Computed values

r²SCAN+rVV10 predicts that RbCu2Br3 in Pnma has a bulk modulus of 20 GPa. r²SCAN+rVV10 gives In2AlAs3 in Pmn21 a bulk modulus of 65 GPa. r2SCAN meta-GGA gives anti-rutile Ti2N a bulk modulus of 217 GPa. r2SCAN meta-GGA gives GdAg7CdSn3Te4Se8 in P1 a bulk modulus of 37 GPa. r2SCAN meta-GGA gives Sr2IrO5 in R3 a bulk modulus of 89 GPa. r2SCAN meta-GGA predicts that MnNi in I41/amd has a bulk modulus of 147 GPa. r2SCAN meta-GGA gives Ca7Mn16ZnAs16 in Cm a bulk modulus of 55 GPa. r²SCAN+D4 predicts that ordered W6PoSe5.5S5.5 in P3 has a bulk modulus of 50 GPa. r²SCAN+rVV10 gives Y2Mg2Si2Te in R3m a bulk modulus of 57 GPa. r2SCAN meta-GGA gives Sc2Hf3Ge4 in Pnma a bulk modulus of 114 GPa. r2SCAN meta-GGA predicts that VZn in P4/nmm has a bulk modulus of 113 GPa. r2SCAN meta-GGA gives TaNb38O40 in P1 a bulk modulus of 259 GPa.